Calculations on zinc at a substitutional site adjacent to zinc at a substitutional site in Si (charge -1, spin 1/2, about C2h symmetry, nucleus: Si with 4 Si at 2.34 to 2.36 Å, 2.34 Å from the atom with the most spin, mean of 4 alike) with PBEsol on HSE06 geometries (remark: probably depends on the cell's size; the isotropic part lacks core polarization) yield a ²⁹Si Fermi contact term of -0.51 MHz and an anisotropic ²⁹Si hyperfine constant b (A∥ = a + 2b) of -2.14 MHz.

With DD-PBE0 on HSE06 geometries, we obtain for hydrogen in an interstitial position adjacent to an aluminum atom occupying a silicon lattice site in 4H-SiC (4H polytype, charge -1, spin 1/2, on the quasi-cubic site of Si, about Cs symmetry, nucleus: Si with 4 C at 1.87 to 1.91 Å and 1 H at 1.94 Å, 1.94 Å from the atom with the most spin, mean of 2 alike) (remark: this charge is never the stable one; the isotropic part lacks core polarization) a ²⁹Si Fermi contact term of -32.8 MHz and an anisotropic ²⁹Si hyperfine constant b (A∥ = a + 2b) of 0.41 MHz.